At the r²SCAN level, Al2MoO6 (P21/c) shows an energy of formation of -2.72 eV per atom.
According to r²SCAN, ScGaHfO5 (P21/m, No. 11) has an energy of formation of -3.25 eV per atom.
At the r²SCAN level, ZrNb3Fe8 (P-4m2, No. 115) shows an energy of formation of -0.06 eV per atom.
According to r²SCAN, RbLiCl2 (P3121) has an energy of formation of -2.15 eV per atom.
At the r²SCAN level, YW4B (C2/m) shows an energy of formation of -0.10 eV per atom.
According to r²SCAN, Sr2RuO5 (P212121) has an energy of formation of -2.16 eV per atom.
At the r2SCAN+rVV10 level, Y2PtSe4 (C2/m, No. 12) shows an energy of formation of -1.58 eV per atom.
At the r2SCAN+rVV10 level, ZnAlSbSe (Pca21, No. 29) shows an energy of formation of -0.51 eV per atom.
At the r2SCAN+rVV10 level, Re2RuZn2P3 (Pnma, No. 62) shows an energy of formation of -0.26 eV per atom.
According to r²SCAN, Fe9Sn (C2/m, No. 12) has an energy of formation of 0.03 eV per atom.
At the r2SCAN+rVV10 level, BaYCuO3 (Cmce, No. 64) shows an energy of formation of -2.72 eV per atom.
At the r2SCAN+rVV10 level, AlVSeS3 (P21, No. 4) shows an energy of formation of -0.84 eV per atom.
According to r²SCAN, PdB (Pnma, No. 62) has an energy of formation of -0.01 eV per atom.
According to r²SCAN, Mn2VGe (Fm-3m) has an energy of formation of -0.25 eV per atom.
At the r²SCAN level, MgNb4Fe5Sb5 (I-4, No. 82) shows an energy of formation of -0.15 eV per atom.
According to r2SCAN+rVV10, BiAsS3 (P21/c, No. 14) has an energy of formation of -0.31 eV per atom.
According to r²SCAN, Cu2IrO5 (P21/c) has an energy of formation of -0.72 eV per atom.
According to r2SCAN+rVV10, Cs2ErInBr4Cl2 (P21/c, No. 14) has an energy of formation of -1.99 eV per atom.
At the r2SCAN+rVV10 level, Al2(CO3)2(O2) (Pbam, No. 55) shows an energy of formation of -1.86 eV per atom.
At the r2SCAN+rVV10 level, VSb2Te4 (R-3m) shows an energy of formation of -0.24 eV per atom.
According to r²SCAN, ScPd2Al (Pnma) has an energy of formation of -0.88 eV per atom.
According to r2SCAN+rVV10, Sc3RhO6 (Ia-3) has an energy of formation of -3.15 eV per atom.
According to r2SCAN+rVV10, Nb2S5 (Cm, No. 8) has an energy of formation of -1.04 eV per atom.
According to r2SCAN+rVV10, SrSn2 (P-3m1, No. 164) has an energy of formation of -0.62 eV per atom.